{"compound": "monoclinic Ge₂WO₅", "space_group": "P2₁/c, monoclinic", "method": "r²SCAN+rVV10", "G [GPa]": 13, "Young's modulus E [GPa]": 32}
{"compound": "Sr3V3Sb2O14", "space_group": "P-1", "method": "r2SCAN", "G [GPa]": 30, "Young's modulus E [GPa]": 75}
{"compound": "orthorhombic MoY₂Te₃O₁₂", "space_group": "Pnma, orthorhombic", "method": "r²SCAN+rVV10", "G [GPa]": 43, "Young's modulus E [GPa]": 107}
{"compound": "hexagonal AuCaP", "space_group": "P6₃/mmc, hexagonal", "method": "PBEsol", "G [GPa]": 39, "Young's modulus E [GPa]": 99}
{"compound": "orthorhombic RhZrP", "space_group": "Pnma, orthorhombic", "method": "r2SCAN", "G [GPa]": 109, "Young's modulus E [GPa]": 278}
{"compound": "rhombohedral Ba₂AsBr", "space_group": "R3̄m, rhombohedral", "method": "r2SCAN", "G [GPa]": 16, "Young's modulus E [GPa]": 40}
{"compound": "LiNbB4", "space_group": "P6/mmm", "method": "r2SCAN", "G [GPa]": 121, "Young's modulus E [GPa]": 287}
{"compound": "tetragonal Y₂VO₈As", "space_group": "I4̄m2, tetragonal", "method": "r²SCAN+U", "G [GPa]": 56, "Young's modulus E [GPa]": 148}
{"compound": "MgZrNi4", "space_group": "F-43m", "method": "r2SCAN", "G [GPa]": 78, "Young's modulus E [GPa]": 201}
{"compound": "trigonal InSiO₃", "space_group": "P3̄1m, trigonal", "method": "r2SCAN", "G [GPa]": 56, "Young's modulus E [GPa]": 147}
{"compound": "triclinic Zr₃HfO₈", "space_group": "P1, triclinic", "method": "r²SCAN+rVV10", "G [GPa]": 112, "Young's modulus E [GPa]": 287}
{"compound": "rhombohedral OsLiF₆", "space_group": "R3̄, rhombohedral", "method": "r2SCAN", "G [GPa]": 19, "Young's modulus E [GPa]": 43}
{"compound": "rocksalt scandium monosulfide", "method": "r2SCAN", "G [GPa]": 59, "Young's modulus E [GPa]": 149}
{"compound": "orthorhombic dibarium silicide", "space_group": "Pnma, orthorhombic", "method": "r2SCAN", "G [GPa]": 13, "Young's modulus E [GPa]": 33}
{"compound": "tetragonal Ga₂MnO₂F₄", "space_group": "P4₂/mnm, tetragonal", "method": "r2SCAN", "G [GPa]": 60, "Young's modulus E [GPa]": 158}
{"compound": "cubic AlTi₃C₄", "space_group": "Pm3̄m, cubic", "method": "r2SCAN", "G [GPa]": 155, "Young's modulus E [GPa]": 385}
{"compound": "orthorhombic Al₅Ni₂Sr", "space_group": "Immm, orthorhombic", "method": "r2SCAN", "G [GPa]": 59, "Young's modulus E [GPa]": 144}
{"compound": "tetragonal Fe₂LaSr₂O₇", "space_group": "I4/mmm, tetragonal", "method": "r²SCAN+U", "G [GPa]": 81, "Young's modulus E [GPa]": 207}
{"compound": "pyrochlore bismuth ruthenate", "method": "PBEsol", "G [GPa]": 99, "Young's modulus E [GPa]": 255}
{"compound": "scheelite-type sodium cerium molybdate", "space_group": "I4̄, tetragonal", "method": "r²SCAN+U", "G [GPa]": 33, "Young's modulus E [GPa]": 86}
{"compound": "Mg2VO3", "space_group": "P-3m1", "method": "r2SCAN", "G [GPa]": 126, "Young's modulus E [GPa]": 304}
{"compound": "Li2ZrWO6", "space_group": "R3", "method": "PBEsol", "G [GPa]": 75, "Young's modulus E [GPa]": 184}
{"compound": "Ca3Ac2Ge4", "space_group": "P21/c", "method": "r2SCAN", "G [GPa]": 38, "Young's modulus E [GPa]": 91}
{"compound": "hexagonal AlPt₂Cr₂Ge", "space_group": "P6̄m2, hexagonal", "method": "r2SCAN", "G [GPa]": 63, "Young's modulus E [GPa]": 166}